Simulation summary

| Compound | Symmetry | Theory | Surface energy [J/m2] |
|---|---|---|---|
| Pt$_9$Ag$_{17}$Hg (01$\bar{1}$2) | R3m | DFT (r2SCAN) | 1.28 |
| La$_3$ZnO (101) | Imma | r2SCAN+rVV10 | 1.04 |